Computed values

| formula | system | method | remark | result |
|---|---|---|---|---|
| O⁻ formation from gaseous ReO2Cl3 by electron-induced ion-pair dissociation, leaving ReOCl3⁺ | - | PBE0-D3(BJ)//ωB97X-D3(BJ) | not checked against measurements | thermochemical threshold energy at 0 K 11.84 eV |
| an isolated pair of neutral C and Kr atoms | lowest electronic state found, head-on collision, by centre-of-mass energy | scalar-relativistic r2SCAN | not checked against measurements | distance of closest approach (at 1 eV) 1.792 Å; distance of closest approach (at 3 eV) 1.573 Å; distance of closest approach (at 10 eV) 1.315 Å; distance of closest approach (at 30 eV) 1.083 Å; distance of closest approach (at 100 eV) 0.829 Å; distance of closest approach (at 300 eV) 0.592 Å |
| clean Cu(111) surface | surface Cu atom (bonded to 9 Cu, and to Cl of the adsorbate; 0.1 Å above the adsorbate-free surface's top heavy atom; one of 3 alike) beside the adsorbed product of the step HfCl4 → HfCl3* + Cl*, surface coverage 1.14 nm⁻² | PBEsol ΔSCF on r2SCAN+rVV10 geometries | its lab check passed, but had no case like this; the product may have lower forms | core-level Cu 2p3/2 binding energy (from the Fermi level, calibrated to one measured line) 932.56 eV; core-level Cu 2p3/2 binding-energy shift (relative to the substrate's own line) -0.25 eV |
| reaction Si2H6* → SiH3SiH2* + H* on Ni/Si-terminated NiSi(111) precovered with 1.9 acac per nm² | 1.54 nm² cell, acac: acetylacetonate | RPBE//rev-vdW-DF2 | not checked against measurements | reaction energy (each species adsorbed separately) -0.86 eV |
| w-aluminum nitride | C-for-Al substitution (C_Al), charge -2, spin 1/2, about Cs symmetry, nucleus: Al with 4 N at 1.89 to 1.98 Å and 1 C at 2.13 Å, 2.13 Å from the atom with the most spin, mean of 2 alike | DD-PBE0 on HSE06 geometries | this charge is never the stable one | quadrupole coupling eQVzz/h of ²⁷Al -2.60 MHz; net spin on the atom (in its Voronoi cell) 0.013 electrons |
| gaseous GaI3 | name: gallium triiodide | ωB97X-D3(BJ) | - | harmonic wavenumber (mode 1 of 6 in ascending order) 60 cm-1; harmonic wavenumber (mode 2 of 6 in ascending order) 61 cm-1; harmonic wavenumber (mode 3 of 6 in ascending order) 97 cm-1; harmonic wavenumber (mode 4 of 6 in ascending order) 173 cm-1; harmonic wavenumber (mode 5 of 6 in ascending order) 313 cm-1; harmonic wavenumber (mode 6 of 6 in ascending order) 313 cm-1 |
| isolated P⁰–K⁰ atom pair | state: lowest found, energy reference: free atoms | scalar-relativistic r2SCAN | not checked against measurements | interaction energy (1 Å apart) 82.75 eV; interaction energy (1.1 Å apart) 53.19 eV; interaction energy (1.2 Å apart) 34.32 eV; interaction energy (1.3 Å apart) 22.40 eV; interaction energy (1.4 Å apart) 14.84 eV; interaction energy (1.5 Å apart) 10.01 eV |
| a regular Al-O bond near the interface of amorphous Al2O3 on bixbyite In2O3(001) | 2.8 Å into the amorphous Al2O3 from interface 1, total charge 0, reaction: Al-O + H2 → Al-H + H-O | HISS | one path at one site in one model; the bonds that change differ from those named; not checked against measurements | energy of the initial state relative to the neutral site alone and H2 in the gas 1.06 eV; energy of the transition state relative to the neutral site alone and H2 in the gas 2.04 eV; energy of the final state relative to the neutral site alone and H2 in the gas 1.21 eV |